Calculated properties

crystal	system	functional	remark	forward barrier [eV]	reverse barrier [eV]	reaction energy (final less initial state) [eV]
O vacancy (V_O) near the interface in Al-doped HfO2 on SiO2 on Si(001)	0.8 Å into the amorphous SiO2 from interface 2, the first interface of SiO2 with HfO2, total charge 0, reaction: Si-Si + HF → Si-F + H-Si	RPBE	one path at one site in one model; may include a change elsewhere in the stack; not checked against measurements	0.86	1.89	-1.03
Si dangling-bond trap with three C back-bonds near the nitridated SiO2/4H-SiC interface on the polar faces	0.7 Å into the 4H-SiC from interface 1, the Si face, (0001), of 4H-SiC against nitrided SiO2, total charge 0, reaction: Si-H + NH3 → Si-NH2 + H2	r2SCAN+rVV10	one path at one site in one model; an end point may not be fully relaxed; not checked against measurements	0.54	0.19	0.35
near-interface Si-O bond (regular, non-defective) in the SiO2/Si0.75Ge0.25(001) stack, Si0.75Ge0.25 strained to Si	0.6 Å into the Si0.75Ge0.25 from interface 1, total charge 0, reaction: Si-O + HF → Si-F + H-O	DFT-r2SCAN	one path at one site in one model; not checked against measurements	1.04	0.36	0.68